DFT results

[HISS] PbSn2S2Se [Cmc2_1]: theoretical E_gap = 0.6 eV
[DFT-HSE06] Ba-Sr-Ag-In compound BaSrAg6In [P3m1]: theoretical E_gap = 0.0 eV
[DFT-HSE06] digallium triselenide [I4_1md]: theoretical E_gap = 2.8 eV; vs experiment: Ga2Se3 (β, Cc): band gap = 1.96 eV (300 K, indirect, electroabsorption)
[DFT-HSE06] Hf-Zn compound Hf3Zn2 [P4/mmm], (110)-oriented surface, slab thickness = 9.1 Å: theoretical E_gap = 0.0 eV
[DFT-PBEsol] Li2InSbSe4 [I-4m2], (100) surface, 8.4 Å film (remark: doubtful: the gap is so narrow that the bands may be crossed or inverted): theoretical E_gap = 0.1 eV
[DFT-PBEsol] ScZrTiNbC4 [Imma]: theoretical E_gap = 0.0 eV
[DFT-r2SCAN] Sn3Si3N8 [Imm2]: theoretical E_gap = 2.0 eV
[HSE03] CoNiAs [F-43m], (110) surface, 3.8 Å film: theoretical E_gap = 0.0 eV
[DFT-HSE06] Rh2Pd7 [P-31m], (10-10) surface, 12.3 Å film: theoretical E_gap = 0.0 eV
[rev-vdW-DF2] PtTa2S2Se4 [C2/m]: theoretical E_gap = 0.0 eV
[DFT (LDA)] Pt-Pd compound Pt3Pd [P6_3/mmc], (10-10)-oriented surface, slab thickness = 9.4 Å: theoretical E_gap = 0.0 eV
[DFT-HSE06] Mg-Sc-Rh compound Mg3Sc4Rh [P4/mmm], (110)-oriented surface, slab thickness = 6.9 Å: theoretical E_gap = 0.0 eV
[PBEsol+DMFT] Mg-Ru-Ga compound MgRuGa2 [P2_1/c]: theoretical E_gap = 0.0 eV
[HSE12] iron(II) selenate [Pmn2_1] (remark: not the ground state): theoretical E_gap = 3.6 eV
[HSE03] Sc-Ag-Zn compound ScAgZn2 [F-43m], (110)-oriented surface, slab thickness = 11.3 Å: theoretical E_gap = 0.0 eV
[r²SCAN+D3(BJ)] rhodium gallium selenide (RhGaSe3) [P2_1/m], 2D form, layer count 2: theoretical E_gap = 1.0 eV